First-principles data

[r²SCAN] polar LiOsO₃: calculated Eg = 0.54 eV
[HSE] cubic MnFeRhSi [F-43m, cubic]: calculated Eg = 0.00 eV
[r²SCAN] orthorhombic CrMnP₂ [Pmc2₁, orthorhombic]: calculated Eg = 0.00 eV
[r²SCAN] tetragonal Fe₃Co₄Si [I4/mmm, tetragonal]: calculated Eg = 0.00 eV